Simulation summary

Crystal; System; Method; Remark; Defect-induced O 1s BE shift without final-state effects (one atom 2.6 Å from the defect center, maximum signed value of the 3 site types there) [eV]; O 1s ΔBE due to the defect (initial state, single atom, r = 2.8 Å from the defect centre) [eV]; C 1s ΔBE due to the defect (initial state, single atom, r = 3.0 Å from the defect centre) [eV]; O 1s ΔBE due to the defect (initial state, single atom, r = 3.1 Å from the defect centre) [eV]; Si 2p ΔBE due to the defect (initial state, single atom, r = 3.2 Å from the defect centre) [eV]; O 1s ΔBE due to the defect (initial state, single atom, r = 3.2 Å from the defect centre) [eV]
SiO2 on the polar faces of 4H-SiC; "O vacancy (charge 0; 2.5 Å into the amorphous SiO2 from the interface at the C face (000-1) of 4H-SiC; nearest its centre are Si at 1.3 Å, Si at 1.4 Å and O at 2.3 Å) in a stack"; PBEsol on HSE06 geometries; "atoms' shifts narrowly missed their lab check; one small model of the interface"; 0.09; 0.06; 0.08; 0.01; 0.06; 0.07